c-boron nitride, interstitial Ta, optimal growth conditions for doping, Ta at -0.92 eV on a chemical-potential scale where the pure element is 0 | r²SCAN with HSE06 band edges (remark: a lower state may be missing; an unsure finite-size correction; not checked against measurements) | formation energy (charge +3, Fermi level at VBM): 13.52 eV | formation energy (charge +2, Fermi level at VBM): 15.40 eV
wurtzite aluminum nitride, H–H complex (H_{i}–H_{i}), S = 1/2 center, net charge -1, symmetry ~C3v | DFT-HSE06 (remark: this charge is never the stable one) | spin population summed over all Al atoms: 0.06 electrons | spin population summed over all H atoms: 0.51 electrons | spin population summed over all N atoms: 0.42 electrons
amorphous In-Ga oxide (In:Ga = 1:2), In atom (with a share of the trapped electrons; neighbours O at 2.08, 2.13 and 2.26 Å; nearest metal Ga at 2.59 Å; 3.59 Å from the defect) at interstitial H (charge -1; as a hydroxyl; nearest metals In at 2.6 Å, In at 2.7 Å, Ga at 2.9 Å, Ga at 3.0 Å and Ga at 3.2 Å) | DFT-r2SCAN (remark: a learned potential made the glass; metals trap two of the electrons, and in HSE06 such forms are almost never as stable as charge +1; includes a lasting rearrangement of the glass) | increase in s-electron count within the atomic sphere relative to the same atom without the defect: 0.25
Al3Lu (Pm-3m), randomly placed Al vacancies, 5.8 per 100 lattice sites, or 8% of the Al sites | DFT-PBEsol | RMS atomic displacement from lattice sites: 0.09 angstrom | largest principal strain against the perfect crystal at equal volume (in any cell, uncertain by up to 2 points): 0.3 %
amorphous Al2O3 with 7.2 F per nm², reaction Al* + pyridine(g) → Al(py)* (py = pyridine) at a top Al atom (originally bonded to 2 O and 2 F), 1.11 nm² cell | HSE06-D3(BJ)//r²SCAN+rVV10 (remark: not checked against measurements; one patch of a glass that a learned potential made; the surface is metastable, as it has a lower form) | ΔE of ligand uptake: -1.95 eV
bare Ru(0001), C atom (bonded to 3 H and Si; one of 3 alike) of intact adsorbed trimethyl(pyrrolidino)silane, coverage 0.99 per nm² | PBEsol ΔSCF on r²SCAN+rVV10 geometries (remark: its lab check passed, but had no case like this; the hole is probably overscreened in this small cell; a charge-transfer final state, so the main line may lie higher) | C 1s core-level binding energy (CLBE, Fermi-level reference, aligned to one measured peak): 284.99 eV
hexagonal Laves phase ScRu2 | DFT-PBEsol (remark: not checked against measurements) | Fermi surface area (both spin channels included): 31.5 Å⁻² | average Fermi velocity: 3.33 ×10⁵ m/s | g(E_F), electronic density of states per atom at the Fermi level: 1.09 states/(eV atom)
H_i defect in amorphous In-Zn oxide, cation ratio In:Zn = 1:3, mean across sites | DFT-r2SCAN (remark: a learned potential made the glass; not checked against measurements; the RPA puts such levels lower in energy; some of its traps are shallow in r2SCAN, and may ionise in a larger cell) | (1+/1-) defect level below the bottom of the conduction band: -1.15 eV | (+1/-1) charge transition level below the conduction band minimum, after any downhill hop in each charge state: -1.13 eV | E_c − E(+1/-1) (q = -1: hydride only): -1.26 eV
fluorinated monoclinic HfO2(-111), with 18.3 F per nm², reaction HfH* + F* + SiH4(g) → HfH2* + SiH3F(g) at a top Hf atom (originally bonded to already come out onto the surface, 6.3 Å from its site, and has 6 F), in a rebuilt form of the surface, 1.31 nm² cell | HSE06-D3(BJ)//r²SCAN+rVV10 (remark: not checked against measurements; the surface has many rebuilt forms, and lower ones may exist; the surface is metastable, as it has a lower form) | ΔE of ligand uptake: 0.87 eV
O–Si bond cleavage in adsorbed SiO on Ir(211), leaving O* and Si* | r²SCAN+rVV10//rev-vdW-DF2 (remark: not checked against measurements) | Δ_rE for separately adsorbed species: 0.06 eV
gas-phase reaction ZrCl3(StBu) → ZrCl3(SH) + Me2C=CH2 | ωB97M-V//PBE0-D3(BJ) (remark: not checked against measurements) | one-step enthalpy of the transition state relative to the reactants at 298 K: 157.8 kJ/mol | activation Gibbs energy ΔG‡ at 298 K and 1 bar for a single step: 152 kJ/mol | activation Gibbs energy ΔG‡ at 500 K and 1 bar for a single step: 148 kJ/mol | activation Gibbs energy ΔG‡ at 700 K and 1 bar for a single step: 145 kJ/mol
rutile titanium dioxide (P4_2/mnm), Mg on the Ti site, charge -1, spin 1/2, about Cs symmetry, nucleus: O with 1 Mg at 2.08 Å and 2 Ti at 2.08 to 2.10 Å, with the most spin | DFT-HSE06 (remark: this charge is never the stable one) | principal component of A(¹⁷O) with the smallest absolute value: 81.1 MHz | oxygen-17 hyperfine interaction tensor eigenvalue with the middle absolute value: 82.5 MHz | ¹⁷O principal hyperfine coupling constant (largest in magnitude): -310 MHz | core-polarization contribution to the ¹⁷O isotropic hyperfine coupling constant: 112 MHz
ZnTe (F-43m), C on Zn's site | DFT-HSE06 | shortest C–Zn bond length, q = -3: 1.92 angstrom | off-center distance of the C dopant, charge state -3: 2.61 angstrom
Au (Fm-3m), Sn on Au's site | DFT-PBEsol (remark: this method missed its lab check) | trace of the relaxation volume tensor: 5.2 Å^3 | dE_f/dε for biaxial strain in the (111) plane, tension positive: -36 meV/% | dE_f/dε (uniaxial stress ∥ [100], tensile ε > 0): -4 meV/%
zirconium silicate (ZrSiO4) (I4_1/amd), O vacancy defect, charge -1, spin 1/2, about Cs symmetry, nucleus: O with 1 Si at 1.68 Å and 2 Zr at 2.16 to 2.21 Å, 4.36 Å from the atom with the most spin | DFT-HSE06 | principal component of A(¹⁷O) with the smallest absolute value: 2.05 MHz | oxygen-17 hyperfine interaction tensor eigenvalue with the middle absolute value: 2.75 MHz | ¹⁷O principal hyperfine coupling constant (largest in magnitude): 3.54 MHz | core-polarization contribution to the ¹⁷O isotropic hyperfine coupling constant: -0.17 MHz
reaction FeOF(g) + e⁻ → FeF⁺(g) + O(g) + 2e⁻ | B2GP-PLYP-D3(BJ)//ωB97X-D3(BJ) (remark: not checked against measurements; a ground state's spin is unsure) | 0 K thermochemical limit for the reaction: 12.64 eV
SiCl4 on Si(100)(2×1) with a single NH2 and a single H on each dimer, the NH2 groups aligned on one side of the row, molecular adsorption, coverage 0.85 nm⁻² | CCSD(T)-corrected RPA+rSE//r²SCAN+rVV10 (remark: not checked against measurements) | E_ads (negative for stable adsorption): -0.39 eV
beta-Si3N4 (P63/m), Os on Si's site, net spin 2 μB at charge -4 and 1 μB at charge -5, in a metastable form at charge -4 | DFT-r2SCAN (remark: one charge is never the lowest (negative U); an unsure charge correction; such values missed their lab check) | reorganisation energy λ for q = -4, starting at the q = -5 equilibrium geometry: 0.65 eV | Huang–Rhys factor S for relaxation in charge state -4 from the geometry of charge state -5: 12 | effective vibrational quantum ħΩ at charge -4 along the generalized coordinate Q between charge states -4 and -5: 41 meV | reorganisation energy λ for q = -5, starting at the q = -4 equilibrium geometry: 0.71 eV | Huang–Rhys factor S for relaxation in charge state -5 from the geometry of charge state -4: 13 | effective vibrational quantum ħΩ at charge -5 along the generalized coordinate Q between charge states -4 and -5: 44 meV
HfAl (Cmcm), Al vacancy defect | DFT-r2SCAN (remark: not checked against measurements; a lower path may exist) | ΔV_m (b axis): 16.9 Å^3 | harmonic transition state theory (hTST) attempt frequency for jumps along b: 82 THz | unstable-mode frequency (magnitude) at the saddle point for diffusion along the b axis: 5.3 THz
water attack on Si(SiH3)(OH)2-H (a cluster analogue of silicon) with Si–H bond rupture in aqueous media, associative reaction in pure water with 3 more waters included explicitly | r²SCAN-D4/SMD//B3LYP-D4 (remark: this method missed its lab check) | Gibbs free energy of association of the separated reactants into the reactant complex at 25 °C: 2.5 kJ/mol | Gibbs free energy of the intermediate (adduct) relative to the separated reactants at 25 °C: 74.3 kJ/mol | G_rel of the second TS (Si–H bond rupture with H transfer, 25 °C, zero at the isolated reactants): 69.3 kJ/mol | G_rel of the product complex (25 °C, reference: infinitely separated reactants): -79.5 kJ/mol
non-crystalline In–Ga–Zn oxide with [In]:[Ga]:[Zn] = 1:3:6, O atom (bonded to 1 In, 1 Ga and 1 Zn; 3.59 Å from the defect) at interstitial H (charge -1; as a hydroxyl; nearest metals Zn at 2.5 Å, Ga at 2.5 Å, In at 2.6 Å, Zn at 2.6 Å and Zn at 2.9 Å) | HSE06 on r²SCAN geometries (remark: such values missed their lab check; a learned potential made the glass; metals trap two of the electrons, and in HSE06 such forms are almost never as stable as charge +1; includes a lasting rearrangement of the glass) | C_Q (e²qQ/h) of ¹⁷O: 4.52 MHz
B at the Σ5 symmetric tilt grain boundary with [001] tilt axis and (210) GB plane in bcc W, 1 solute atom per 0.90 nm² | RPBE (remark: the same calculation in r2SCAN missed its lab check) | lowest segregation energy, referenced to an interstitial site in bulk W (negative values favour segregation): -3.95 eV
bare Co(0001), surface Co atom (bonded to 9 Co, and to N and F of the adsorbate; 0.3 Å above the adsorbate-free surface's top heavy atom) beside reacted NF3 (split into N (on Co) and 3 × F (on Co)), coverage 1.19 per nm² | PBEsol ΔSCF on r²SCAN+rVV10 geometries (remark: its lab check passed, but had no case like this; its calibration, in a metal, may not carry over; other products may be lower; about the mean of a spin-split line) | Co 2p3/2 core-level binding energy (CLBE, Fermi-level reference, aligned to one measured peak): 778.16 eV
interstitial N2 in amorphous Ga-Zn-O (Ga:Zn = 1:5), void-adjacent site, q = 0 geometry: N2 molecule, no metal bond on one N, d(N–Zn) = 2.39 Å for the other, E_F = E_CBM, referenced to gas-phase N2 | HSE06 (relaxed in HSE06) (remark: a learned potential made the glass; not checked against measurements; without dispersion; one site in one model) | charged-state formation energy (q = 0): 0.74 eV